Calculated properties

crystal; space group; system; functional; lowest Γ-point phonon frequency excluding acoustic modes (imaginary reported as negative) [cm^-1]
Cu2O; Pn-3m; +3% uniaxial strain along [111], other dimensions held; PBEsol; 65.27